Computed values

When SrCuMnGe2 (space group I-4m2) (+1% uniaxial strain along [001]) is calculated with HSEsol, the computed band gap is 0.00 eV.
When In8AuAg3 (space group I4_122, tetragonal) is calculated with DFT-HSE06, the computed band gap is 0.00 eV.